First-principles data

- zircon-type ZrSiO4, point defect Rh(Si), chemical potentials referenced to the elemental phases: hybrid DFT (HSE06) (remark: an unsure finite-size correction; a hybrid suits this metal reservoir poorly; not checked against measurements) formation energy with Fermi level at valence band top (charge -5) 33.79 eV
- gaseous MoH2F2, name: difluorodihydridomolybdenum: binary-encounter-Bethe (BEB) theory on G0W0 levels//ωB97X-D3(BJ) (remark: not checked against measurements; a ground state's spin is unsure) peak total electron-impact ionization cross section 8.12 Å², electron energy at the peak of the ionization cross section 91 eV
- 4H-SiC(000-1), with one H on each top C atom, etch step (*Si)3CH + NF2(g) → (*Si)3C• + NHF2(g) (NF2• taking H), 0.98 nm² cell: transition-state theory on HSE06-D3(BJ)//r2SCAN+rVV10 with a ωB97M-V cluster correction (remark: r2SCAN+rVV10 missed its lab check on barriers; its electronic state is in doubt; on the hexagonally stacked one of this polytype's two terraces; semilocal DFT tends to lower or remove radicals' barriers; the products lie above the transition state) log10 of the rate constant of crossing the barrier in s⁻¹ (from the adsorbed state, 25 °C) -4.2
- ZrB2 (space group P6/mmm), F trapped at a vacancy of Zr, F next to 1 B, including the vacancy's formation, F taken from F2 gas, removed Zr referred to the pure element: PBEsol on rescaled r2SCAN geometries (remark: not checked against measurements) solution energy (without zero-point energy) 5.30 eV, solution energy (with zero-point energy from r2SCAN) 5.34 eV
- H-free amorphous silicon oxycarbide with 9 at.% C (Si42C10O64 model), reaction Si-C + CH3OH → Si-OCH3 + H-C of one molecule with one Si-C bond, attack at Si with 2 O and 2 C nearest neighbors, breaking a typical 1.95 Å bond to C, which has 4 Si neighbors and bond angles of 96°, 103° and 127° with that bond: PBE0-D3(BJ) on r2SCAN+rVV10 geometries (remark: not checked against measurements; the glass is a bond-switching model) energy of the molecule beside the bond before it reacts (relative to the free gas and the empty glass) -0.60 eV
- amorphous indium gallium oxide with an atomic In:Ga ratio of 1:5, O atom (bonded to 3 Ga; 2.80 Å from the defect) at an O vacancy with two H 4.2 and 7.2 Å away (charge +2; as one H on metal and a hydroxyl; the missing O was bonded to 3 Ga; the metals nearest to the vacant site are Ga at 1.9 Å, Ga at 2.2 Å, Ga at 2.3 Å, Ga at 3.0 Å and Ga at 3.0 Å): HSE06 on r2SCAN geometries (remark: such values missed their lab check; a learned potential made the glass) quadrupole coupling C_Q of ¹⁷O 5.24 MHz
- α-cristobalite SiO2(101) surface with 2.4 OSi(CH3)3 and 2.4 OH groups per nm², C atom (in C2H2; bonded to H and C, and to C of the surface) of reacted C2H2 (turned into C3H5 (with CH3 from the slab, on Si)), 0.61 nm⁻² coverage: r2SCAN ΔSCF on r2SCAN+rVV10 geometries (remark: its lab check passed, but had no case like this; one of several forms of this termination; other products may be lower) core-level C 1s binding energy (from the vacuum level of the adsorbate-free surface, calibrated to one measured line) 289.27 eV
- cubic indium sesquioxide, point defect N(O), q = -1, n_def = 1 × 10²⁰ cm⁻³, no scattering by free carriers: PBEsol (partly with r2SCAN force constants) + T-matrix and Boltzmann transport (remark: the same calculation in r2SCAN missed its lab check on dopants that give free carriers) mean phonon-defect scattering rate from the mass change alone (0.5 THz) 5e-06 ns⁻¹, mean phonon-defect scattering rate from the mass change alone (1 THz) 7.6e-05 ns⁻¹, mean phonon-defect scattering rate from the mass change alone (1.5 THz) 0.00037 ns⁻¹, mean phonon-defect scattering rate from the mass change alone (2 THz) 0.0012 ns⁻¹, mean phonon-defect scattering rate from the mass change alone (3 THz) 0.0037 ns⁻¹, mean phonon-defect scattering rate from the mass change alone (4 THz) 0.0047 ns⁻¹
- otherwise H-saturated Si(110) surface, band of the bend of SiH bonded to three Si (4 modes per cell) at the reacting site after the step AsH3(g) → AsH2* + H* (at two bonded surface atoms (bare Ge and bare Ge)), supercell cross-section 1.3 nm²: DFT (PBEsol) (remark: not checked against measurements; the product may have lower forms; rough, from few k-points) infrared intensity (per cell, summed over both in-plane directions) 1200 km/mol
- ferroelectric orthorhombic hafnium dioxide, point defect C(O), O site with 4 Hf ligands, mean bond length 2.18 Å, net spin moment 1 μB when the charge is -1 and 0 μB when it is -2: DFT (r2SCAN) (remark: such values missed their lab check) relaxation energy (charge -1, from the geometry of charge -2) 0.98 eV, Huang Rhys factor (charge -1, from the geometry of charge -2) 30, effective phonon energy (charge -1, along the -1/-2 configuration coordinate) 26 meV, relaxation energy (charge -2, from the geometry of charge -1) 1.02 eV, Huang Rhys factor (charge -2, from the geometry of charge -1) 31, effective phonon energy (charge -2, along the -1/-2 configuration coordinate) 27 meV
- a single Ni adatom on Au(111) under 3% of biaxial compression: r2SCAN+rVV10 (remark: this method missed its lab check on metal adatoms; probably depends on the cell's size; one such structure, met by chance) adsorption energy from the free atom, once it has entered or rearranged the surface -3.112 eV
- surface step CH2C(C)CH* → CH2CC* + CH* on aluminum/copper-terminated θ-CuAl2(101): RPBE//rev-vdW-DF2 activation barrier from the adsorbed reactant 1.46 eV
- tetraboron carbide (B4C) (space group Cm), point defect P(i), chemical potentials referenced to the elemental phases: hybrid DFT (HSE06) (remark: a lower state may be missing; not checked against measurements) formation energy with Fermi level in mid gap 6.61 eV, most stable charge with Fermi level in mid gap 0.00 e, formation energy with Fermi level at valence band top (charge +3) 4.36 eV, formation energy with Fermi level at valence band top (charge +1) 5.36 eV, formation energy with Fermi level at valence band top (charge 0) 6.61 eV, formation energy with Fermi level at valence band top (charge -1) 8.54 eV
- β-Si3N4 (space group P63/m), Al on Si's site next to a vacancy of N, on the N site with 3 Si neighbours at a mean 1.73 Å, net spin 1 μB at charge +1 and 0 μB at charge 0: DFT (r2SCAN) (remark: one charge is never the lowest (negative U); one charge would lose its carrier to a band; such values missed their lab check) effective phonon energy (charge +1, along the +1/0 configuration coordinate) 31 meV, relaxation energy (charge 0, from the geometry of charge +1) 1.56 eV, Huang Rhys factor (charge 0, from the geometry of charge +1) 34, effective phonon energy (charge 0, along the +1/0 configuration coordinate) 42 meV, emission width at 0 K (electron capture at charge +1) 0.65 eV
- wurtzite aluminium nitride, Y(Al)-Mg(Al) associate, Q = 0, S = 1/2, point group ~Cs: hybrid DFT (HSE06) net spin on all the Al atoms 0.00 electrons, net spin on all the Mg atoms 0.00 electrons, net spin on all the N atoms 0.95 electrons, net spin on all the Y atoms 0.05 electrons
- Ti(0001) with 3.4 F per nm² on its terrace, etch step *TiF + *F → TiF2(g) (the Ti is an adatom, and takes F from the terrace), 1.19 nm² cell: r2SCAN+rVV10 (remark: not checked against measurements; r2SCAN+rVV10's magnetism here may be an artefact; the open-shell product is less sure) reaction energy (to the separated products) 4.30 eV, desorption energy of the gaseous product 4.05 eV, desorption energy of the gaseous product (from its lowest adsorbed form found) 4.16 eV